Computed values

Calculations on an ultrathin sheet of Ge3SSeTe [P3m1, no. 156] (2 layers) with rev-vdW-DF2 (remark: doubtful) yield a work function Φ of 6.01 eV.

With rSCAN, we obtain for Ga<sub>15</sub>Ge<sub>2</sub>As<sub>10</sub>Sb<sub>3</sub> [No. 1] (distant dopant pair) a calculated energy of the lowest unoccupied state relative to the highest occupied state of 0.000 eV.